DFT results

1. CsRb3Pd2Se4 [Cm]: r2SCAN formation energy from the elements -1.05 eV atom⁻¹
2. MoTe2 [P-6m2], sheet, 1 layer: LDA (remark: doubtful) average electron effective mass 0.57 m₀
3. GeSe2 [Fdd2], Be substituting for Ge (site 2 of 2), 1 in 12: r2SCAN mean distance between the dopant and its 4 nearest neighbours 2.254 angstrom, volumetric strain based on volume per atom 6.830 %
4. CuNpPO [No. 129], yttrium at the neptunium position, 1 in 8: PBEsol cell parameter a 3.724 angstrom, c lattice constant 8.044 angstrom, mean distance between the dopant and its 4 nearest neighbours 2.295 angstrom, volumetric strain based on volume per atom 0.123 %
5. In₂TeSe [No. 10]: LDA (remark: doubtful: it includes the strain energy of another functional's geometry) alloy formation enthalpy from the R-3m parent compounds InTe and InSe 9.382 meV/atom
6. Ni₃PdCa₂As₄ [No. 115], gold at the palladium position, 1 in 4: mBEEF (remark: doubtful: it includes the strain energy of another functional's geometry) substitution energy 0.71 eV
7. NbV7W6 [Pm]: mBEEF electronic DOS in a window of about ±0.4 eV centered on the Fermi energy 0.970 states/eV per atom
8. MoSnO₄ [No. 109], tungsten at the molybdenum position, 1 in 4: r2SCAN (remark: not the ground state; doubtful: the average over energy may be far from the value at the Fermi level itself, and can even change the other way) electronic DOS in a window of about ±0.4 eV centered on the Fermi energy 0.124 states/eV per atom
9. Zn₂HgS₃(110) surface [No. 4], 3.8 Å film: HSE06 E_vac − E_VBM 6.58 eV
10. V5Se4 [I4/m], Au substituting for V (12-fold site), 1 in 15: PBEsol substitution energy 2.14 eV
11. In₆Ag₇(10-11) surface [No. 166], 4.8 Å film: r2SCAN γ_surf 0.69 J/m²
12. Zn₃Co₂Hf₃(10-10) surface [No. 189], 11.6 Å film: r2SCAN WF 3.86 eV
13. RhZr₈ [No. 139]: HSE12s electronic DOS in a window of about ±0.4 eV centered on the Fermi energy 1.224 states/eV per atom
14. AgC₄N₃ [No. 8]: HSE06+D3(BJ) computed widest gap in the density of states around E_F 4.700 eV, computed HOMO-LUMO energy gap ΔE_HL 4.700 eV
15. GaCd₂AgTe₄ [No. 121]: RS-DDH computed widest gap in the density of states around E_F 1.202 eV, computed HOMO-LUMO energy gap ΔE_HL 1.202 eV
16. PuCl3 [P63/m], Ti substituting for Pu, 1 in 6: N12 (remark: doubtful) electronic DOS in a window of about ±0.4 eV centered on the Fermi energy 1.206 states/eV per atom, spin polarization near the Fermi level 98.33 %
17. shandite-type Tl₂Pd₃S₂: HSE12s electronic DOS in a window of about ±0.4 eV centered on the Fermi energy 0.386 states/eV per atom
18. ZnCuAs(0001) surface [No. 164], 21.6 Å film: WC (remark: doubtful: it includes the strain energy of another functional's geometry) γ_surf 0.58 J/m²
19. Ti₄HfN₄ [No. 87], neutral titanium self-interstitial, 36-atom cell: WC electronic DOS in a window of about ±0.4 eV centered on the Fermi energy 0.487 states/eV per atom
20. BaSrGeAs2 [P21]: r2SCAN volume per atom 30.0 Å³ per atom
21. AlGa₂AsSe₃(010) surface [No. 8], 5.8 Å film: MGGAC (remark: doubtful: the cell's symmetry or starting geometry may have kept it from a lower structure) electron affinity χ 4.43 eV
22. Ga₅AgCa₆(010) surface [No. 65], 15.3 Å film: PBEsol ⟨d_NN⟩ 3.050 angstrom, z_max − z_min of the slab's atomic positions 13.18 angstrom, shortest interatomic distance d_min 3.026 angstrom
23. Mn2FePdNi2 [P4mm]: r2SCAN volume per atom 12.9 Å³ per atom
24. Sc3AuAl2 [P4/mmm]: HSE06 electronic DOS in a window of about ±0.2 eV centered on the Fermi energy 0.448 states/eV per atom
25. CaCu3Si2Ge2O12 [C2/m]: r2SCAN+rVV10 computed band-gap energy 1.86 eV
26. Mg2HgZn2Te5 [Imm2]: r2SCAN+rVV10 formation energy from the elements -0.64 eV atom⁻¹
27. TaZrHf₃S₁₀ [No. 156], vanadium at the hafnium position (site 2 of 3), 1 in 9: rVV10 electronic DOS in a window of about ±0.4 eV centered on the Fermi energy 0.249 states/eV per atom, spin polarization near the Fermi level 31.28 %, net spin magnetic moment per cell 1.204 μB, max. atomic spin moment m_s 1.192 μB
28. anti-Ruddlesden-Popper Na₄OI₂, selenium at the iodine position, 1 in 10: r2SCAN computed widest gap in the density of states around E_F 3.089 eV, computed HOMO-LUMO energy gap ΔE_HL 0.000 eV
29. PdUSb₂ [No. 129], silicon at the antimony position (4-fold site), 1 in 16: PBEsol cell parameter a 4.291 angstrom, c lattice constant 9.398 angstrom, mean distance between the dopant and its 4 nearest neighbours 2.522 angstrom, volumetric strain based on volume per atom -0.964 %
30. ZnAgMn(100) surface [No. 129], 6.9 Å film: r2SCAN electronic DOS in a window of about ±0.2 eV centered on the Fermi energy 0.514 states/eV per atom, spin polarization near the Fermi level -0.74 %, max. atomic spin moment m_s 3.830 μB
31. GeS₂ [No. 122], cadmium at the germanium position, 1 in 10: optB86b-vdW net spin magnetic moment per cell 1.931 μB, max. atomic spin moment m_s 0.195 μB
32. NiPd [No. 156]: PBEsol+DMFT largest persistent d-electron local moment in the paramagnet 0.581 μB, largest unscreened (instantaneous) d-shell local moment 1.063 μB, quasi-particle mass in units of the bare band mass 2.675